Calculated properties

* monoclinic HfO$_{2}$, Os incorporated on the Hf sublattice, charge +3, spin 1/2, about C1 symmetry, nucleus: Os with 7 O at 1.83 to 2.16 Å, part of the defect and with the most spin: HSE06 (remark: transition-metal guests' couplings missed their lab check; the orbital term is left out, and may be large; the isotropic part lacks core polarization; in a test radical the isotropic part was over 25% off the all-electron value) dipolar hyperfine coupling constant T of ¹⁸⁹Os (A$_{∥}$ = A$_{iso}$ + 2T) 79.8 MHz
* the reaction MoBr4* → MoBr3* + Br* on Si-terminated Mo3Si(110) precovered with 8.9 Si per nm², 1.35 nm² cell: harmonic transition-state theory on optB88-vdW//rev-vdW-DF2 (remark: the same calculation in rev-vdW-DF2 missed its lab check on clean surfaces' barriers; an adsorbed state may be short-lived; the saddle has no imaginary mode on a rigid slab; may be too fast, as any rise to the separated fragments isn't counted) lg(k$_{fwd}$/s⁻¹) at 200 °C 12.3, lg(k$_{fwd}$/s⁻¹) at 300 °C 12.3, lg(k$_{fwd}$/s⁻¹) at 400 °C 12.3
* amorphous In-Ga-Zn oxide (In:Ga:Zn = 2:3:1), Ga atom (bonded to 4 O and 1 H; to 5 O without the defect; 1.85 Å from the defect) at an O vacancy holding two H (charge 0; as two H on metals; the missing O was bonded to 1 In and 2 Ga; nearest metals In at 1.9 Å, Ga at 2.0 Å, Ga at 2.5 Å, Ga at 3.2 Å and Ga at 3.6 Å): LAK on r2SCAN geometries (remark: such values missed their lab check; a learned potential made the glass; includes a lasting rearrangement of the glass) ⁷¹Ga QCC (C_Q) -14.9 MHz
* amorphous Ga-Zn oxide (Ga:Zn = 1:1), O atom (bonded to 1 Ga and 3 Zn at 1.86 to 2.08 Å), defect-free, quenched sample 6: r2SCAN with semicore states (remark: such values missed their lab check; a learned potential made the glass) C_Q(¹⁷O) -2.07 MHz